crystal, space group, theory, result
Au8Zn2Si, Immm, DFT-r2SCAN, interband ε_2 at 0.5 eV 87; interband ε_2 at 0.75 eV 54; interband ε_2 at 1 eV 29; interband ε_2 at 1.25 eV 24; interband ε_2 at 1.5 eV 22; interband ε_2 at 2 eV 12
TiTaNbW, F-43m, DFT-r2SCAN, interband ε_2 at 3 eV 18; interband ε_2 at 5 eV 18
VMn2Ga5, I4/mmm, DFT-r2SCAN, interband ε_2 at 0.5 eV 36; interband ε_2 at 0.75 eV 35; interband ε_2 at 1 eV 37; interband ε_2 at 1.25 eV 32; interband ε_2 at 1.5 eV 32; interband ε_2 at 2 eV 30
LaYGaAl, Amm2, DFT-r2SCAN, interband ε_2 at 0.5 eV 33; interband ε_2 at 0.75 eV 35; interband ε_2 at 1 eV 31; interband ε_2 at 1.25 eV 23; interband ε_2 at 1.5 eV 18; interband ε_2 at 2 eV 16
Co2RuIr2, P-3m1, DFT-r2SCAN, interband ε_2 at 0.5 eV 140; interband ε_2 at 0.75 eV 96; interband ε_2 at 1 eV 78; interband ε_2 at 1.25 eV 61; interband ε_2 at 1.5 eV 60; interband ε_2 at 2 eV 38
MgIr2Si2, I4/mmm, DFT-r2SCAN, interband ε_2 at 3 eV 10; interband ε_2 at 5 eV 9.5
Sn3PSe2, I4/mmm, r2SCAN+rVV10, interband ε_2 at 0.5 eV 51; interband ε_2 at 0.75 eV 30; interband ε_2 at 1 eV 27; interband ε_2 at 1.25 eV 16; interband ε_2 at 1.5 eV 21; interband ε_2 at 2 eV 44
VFeCoSn, F-43m, DFT-r2SCAN, interband ε_2 at 3 eV 19; interband ε_2 at 5 eV 8.5